{"compound": "tetragonal silver bismuth molybdenum oxide (AgBiMo2O8)", "space_group": "I-4m2", "method": "r2SCAN shifted to the HSE06 gap", "n∞": 2.15, "ε∞": 4.62, "589 nm refractive index": 2.22, "double refraction at long wavelengths": 0.133, "optical anisotropy Δn (589 nm)": 0.156, "reciprocal dispersive power": 21}
{"compound": "Cs2K2HgAs2", "space_group": "R-3m", "method": "r2SCAN+rVV10 shifted to the HSE06 gap", "n∞": 2.38, "ε∞": 5.66, "589 nm refractive index": 3.09, "double refraction at long wavelengths": 0.683, "optical anisotropy Δn (589 nm)": 1.510, "direct absorption edge (α = 1 μm⁻¹) [eV]": 1.98}
{"compound": "monoclinic V6O11F", "space_group": "Pm", "method": "r2SCAN+U shifted to the HSE06 gap", "n∞": 3.05, "ε∞": 9.30, "589 nm refractive index": 2.39, "double refraction at long wavelengths": 0.656, "optical anisotropy Δn (589 nm)": 0.610, "direct absorption edge (α = 1 μm⁻¹) [eV]": 1.33}
{"compound": "monoclinic potassium iridium oxide (K4IrO4)", "space_group": "C2/m", "method": "r2SCAN shifted to the HSE06 gap", "n∞": 1.85, "ε∞": 3.43, "589 nm refractive index": 1.93, "double refraction at long wavelengths": 0.285, "optical anisotropy Δn (589 nm)": 0.351, "direct absorption edge (α = 1 μm⁻¹) [eV]": 2.49}
{"compound": "Na4SeS", "space_group": "P4/mmm", "method": "r2SCAN shifted to the HSE06 gap", "n∞": 1.86, "ε∞": 3.47, "589 nm refractive index": 1.95, "double refraction at long wavelengths": 0.002, "optical anisotropy Δn (589 nm)": 0.003, "reciprocal dispersive power": 13}
{"compound": "rhombohedral Pb4GeTeS4", "space_group": "R3m", "method": "r2SCAN+rVV10 shifted to the HSE06 gap", "n∞": 4.08, "ε∞": 16.7, "589 nm refractive index": 5.36, "double refraction at long wavelengths": 0.068, "optical anisotropy Δn (589 nm)": 0.309, "direct absorption edge (α = 1 μm⁻¹) [eV]": 1.09}
{"compound": "tetragonal barium calcium lead fluoride (Ba2CaPbF8)", "space_group": "I4/mmm", "method": "r2SCAN shifted to the HSE06 gap", "n∞": 1.59, "ε∞": 2.52, "589 nm refractive index": 1.60, "double refraction at long wavelengths": 0.001, "optical anisotropy Δn (589 nm)": 0.000, "reciprocal dispersive power": 58}
{"compound": "Ba3CrSn2O9", "space_group": "C2/m", "method": "r2SCAN+U shifted to the HSE06 gap", "n∞": 2.12, "ε∞": 4.49, "589 nm refractive index": 2.21, "double refraction at long wavelengths": 0.111, "optical anisotropy Δn (589 nm)": 0.176, "direct absorption edge (α = 1 μm⁻¹) [eV]": 2.77}